Computed values

When 5-layer WSe2 with AbA CaC AcA CbC BcB stacking (bottom-up stacking notation, uppercase anions) is calculated with r2SCAN+rVV10, the separation of the closest atomic planes of layers 1 and 2 (numbered bottom to top) is 3.281 Å, the separation of the closest atomic planes of layers 2 and 3 (numbered bottom to top) is 3.260 Å, the separation of the closest atomic planes of layers 3 and 4 (numbered bottom to top) is 3.273 Å and the separation of the closest atomic planes of layers 4 and 5 (numbered bottom to top) is 3.266 Å.

We ran rev-vdW-DF2 on a 5-layer stack of MoS2 in AbA CaC AcA CbC BcB stacking (sites lettered from the bottom, anions in capitals) (remark: not checked against measurements) and found that its separation of the closest atomic planes of layers 1 and 2 (numbered bottom to top) is 3.018 Å, its separation of the closest atomic planes of layers 2 and 3 (numbered bottom to top) is 3.041 Å, its separation of the closest atomic planes of layers 3 and 4 (numbered bottom to top) is 3.017 Å and its separation of the closest atomic planes of layers 4 and 5 (numbered bottom to top) is 3.041 Å.

We ran r2SCAN+rVV10 on the MoSe2-MoSe2-WSe2 van der Waals stack with stacking sequence AbA-BaB-AbA from the bottom up (stacking order: bottom → top, anions: uppercase, in-plane lattices: strained to match) (remark: not checked against measurements) and found that its separation of the closest atomic planes of layers 1 and 2 (numbered bottom to top) is 3.252 Å and its separation of the closest atomic planes of layers 2 and 3 (numbered bottom to top) is 3.258 Å.

We ran optB86b-vdW on a 5-layer stack of InSe in AbbA BccB AbbA BccB AbbA stacking (bottom-up stacking notation, uppercase anions) (remark: not checked against measurements) and found that its separation of the closest atomic planes of layers 1 and 2 (numbered bottom to top) is 3.012 Å, its separation of the closest atomic planes of layers 2 and 3 (numbered bottom to top) is 3.010 Å, its separation of the closest atomic planes of layers 3 and 4 (numbered bottom to top) is 3.010 Å and its separation of the closest atomic planes of layers 4 and 5 (numbered bottom to top) is 3.012 Å.

We ran LDA on 5L-WS2 in the AbA BcB AbA CaC AcA configuration (bottom-up stacking notation, uppercase anions) (remark: not checked against measurements) and found that its separation of the closest atomic planes of layers 1 and 2 (numbered bottom to top) is 2.936 Å, its separation of the closest atomic planes of layers 2 and 3 (numbered bottom to top) is 2.940 Å, its separation of the closest atomic planes of layers 3 and 4 (numbered bottom to top) is 2.942 Å and its separation of the closest atomic planes of layers 4 and 5 (numbered bottom to top) is 2.949 Å.

We ran LDA on a 4-layer stack of BN in Ab Ca Ab Ba stacking (bottom-up stacking notation, uppercase anions) (remark: not checked against measurements) and found that its separation of the closest atomic planes of layers 1 and 2 (numbered bottom to top) is 3.224 Å, its separation of the closest atomic planes of layers 2 and 3 (numbered bottom to top) is 3.230 Å and its separation of the closest atomic planes of layers 3 and 4 (numbered bottom to top) is 3.253 Å.

We ran rev-vdW-DF2 on a 3-layer stack of GaSe in AbbA CaaC AbbA stacking (bottom-up stacking notation, uppercase anions) (remark: not checked against measurements) and found that its separation of the closest atomic planes of layers 1 and 2 (numbered bottom to top) is 3.219 Å and its separation of the closest atomic planes of layers 2 and 3 (numbered bottom to top) is 3.219 Å.

We ran rev-vdW-DF2 on a trilayer with WS2 outer layers, a MoS2 middle layer and an AbA CaC AbA arrangement (stacking order: bottom → top, anions: uppercase, in-plane lattices: strained to match) (remark: not checked against measurements) and found that its separation of the closest atomic planes of layers 1 and 2 (numbered bottom to top) is 3.036 Å and its separation of the closest atomic planes of layers 2 and 3 (numbered bottom to top) is 3.036 Å.

When a stack of α-In2Se3 (fourfold side up), α-In2Se3 (fourfold side down) and α-In2Se3 (fourfold side down) (bottom to top) in AcBbA BaAcB AbBcA stacking (bottom-up stacking notation, uppercase anions) is calculated with rev-vdW-DF2 (remark: not checked against measurements; rough, as the gap is nearly or fully closed), the separation of the closest atomic planes of layers 1 and 2 (numbered bottom to top) is 3.085 Å and the separation of the closest atomic planes of layers 2 and 3 (numbered bottom to top) is 2.986 Å.

When a stack of α-In2Se3-type Ga2Se3 (fourfold side up), α-In2Se3-type Ga2Se3 (fourfold side down) and α-In2Se3-type Ga2Se3 (fourfold side down) (bottom to top) in AcBbA BcCaB CaAbC stacking (sites lettered from the bottom, anions in capitals) is calculated with optB86b-vdW (remark: not checked against measurements; rough, as the gap is nearly or fully closed), the separation of the closest atomic planes of layers 1 and 2 (numbered bottom to top) is 3.211 Å and the separation of the closest atomic planes of layers 2 and 3 (numbered bottom to top) is 3.107 Å.

When a 3-layer stack of H-MoTe2 in AbA BaB AbA stacking (sites lettered from the bottom, anions in capitals) is calculated with rev-vdW-DF2 (remark: not checked against measurements), the separation of the closest atomic planes of layers 1 and 2 (numbered bottom to top) is 3.405 Å and the separation of the closest atomic planes of layers 2 and 3 (numbered bottom to top) is 3.405 Å.